Computed values

1. weissbergite (TlSbS2) (P-1), (001) surface, 11.2 Å film: PET-MAD-S 1.6 (machine-learned potential) surface energy 0.2 J/m²
2. trigonal La2Au3Zn6 (P31m, #157), neutral La_{Zn} (8-fold site), calculated in a cell of 33 atoms: hybrid DFT (HSE06) density of states within about 0.4 eV of the Fermi energy 0.457 states/eV per atom
3. AgAlSiTe2Se2 (C2): MACE-MPA-0 (machine-learned potential) formation energy -0.4 eV/atom
4. cubic TaCo2Al (Fm-3m, #225), Cr_{Al}, 1/8 substitution: r2SCAN+rVV10 ΔE_sub 1.5 eV
5. hP16-tungsten triboride, N_{B}, 1/36 substitution: DFT-PBEsol density of states within about 0.4 eV of the Fermi energy 0.170 states/eV per atom
6. Cu2AlTeSe2 (Cmc21), (100) surface, 17.7 Å film: hybrid DFT (HSE06) computed energy gap 0.0 eV
7. trigonal Cs2SiH6 (P-3m1, #164): HISS+SOC computed Eg (direct) 3.764 eV, directional harmonic mean hole mass ⟨1/mh*⟩⁻¹ 1.503 mₑ
8. Al2S2Se (C2/m), sheet, 4 layers: r2SCAN+D3(BJ) cleavage energy Ecl 0.3 J/m²
9. monoclinic Sr4PSbI2 (P2/m, #10): TM (remark: doubtful) electron effective mass 0.38 mₑ
10. MgLa2Zn3Ga4 (C222): DFT (r2SCAN) density of states within about 0.4 eV of the Fermi energy 0.308 states/eV per atom
11. tetragonal ordered K0.5Rb0.5Cl2F (P4/mmm, #123): HSE12 computed energy gap 4.7 eV
12. Sn4SO2Se3Te2 (Pm): rev-vdW-DF2 formation energy -0.5 eV/atom